Formula  Space group  Theory  Remark  ΔE_f [eV atom⁻¹]
Si₅Se₇  C2/m  DFT-LDA  doubtful: it includes the strain energy of another functional's geometry  -0.19
Ba4Zn6AlTlSn8  I-42m  SOGGA  doubtful: it includes the strain energy of another functional's geometry  -0.43